DFT results

With PET-MAD-S 1.6+D3(BJ) (machine-learned potential), we obtain for a two-dimensional (2D) nanosheet of HfPtS4 (P2/m) (2L) a cleavage energy of 0.39 J/m².
With PBEsol, we obtain for the (11-20) surface plane of silver chromium disulfide (AgCrS2) (R3m) (6.9 Å thick film) a largest spin moment on one atom of 2.899 μB.
Calculations on an aluminum-for-carbon substitution (site 2 of 2) in SnC3O8 (C2) (1 of 6 replaced) with PBEsol (remark: doubtful) yield a substitution energy of -4.38 eV.
With RPBE, we obtain for a neutral missing germanium atom in Sn2CGe (R3m) (28 atoms/cell) a density of states within about 0.4 eV of the Fermi level of 0.195 states/eV per atom.
With LDA, we obtain for a two-dimensional (2D) nanosheet of GeBi2Te4 (R3m) (number of layers: 1) (remark: doubtful) an electron affinity of 4.36 eV.
With PBEsol, we obtain for YRh2Si2 (I4/mmm) a density of states within about 0.2 eV of the Fermi level of 0.425 states/eV per atom.
With PBEsol, we obtain for an antimony-for-arsenic substitution (next to 3 As, 2 Hf and 3 Mo) in HfMoAs4 (Cm) (1 of 24 replaced) a lattice constant a of 9.369 Å, a lattice constant b of 3.366 Å, a lattice constant c of 7.859 Å, a mean distance from the doped site to its 8 nearest neighbours of 2.895 Å and a change in volume per atom of 0.971 %.
Calculations on a lithium-for-magnesium substitution (7-fold site) in magnesium antimonide (Mg3Sb2) (P-3m1) (1 of 18 replaced) with PBEsol yield a lattice constant a of 4.553 Å, a lattice constant c of 7.130 Å, a mean distance from the doped site to its 7 nearest neighbours of 2.991 Å and a change in volume per atom of -0.786 %.
With r²SCAN, we obtain for a neutral missing aluminum atom in RuAl2 (I4/mmm) (Al-rich limit, 27-atom supercell) (remark: doubtful) a formation energy of 2.89 eV.
With PBEsol, we obtain for a FeCoB(110) slab (Fmmm) (3.5 Å thick film) a surface energy of 2.95 J/m².
Calculations on Sb4Te5Se (Cm) with SevenNet-0 (machine-learned potential) (remark: without LO-TO splitting) yield a highest zone-center phonon frequency of 158 cm⁻¹.
Calculations on a (10-10) surface slab of vanadium phosphide (VP) (≈8 Å thick, P → As substitution at the outermost P sites) with PBE (remark: doubtful) yield a net magnetic moment of 0.24 μB per atom.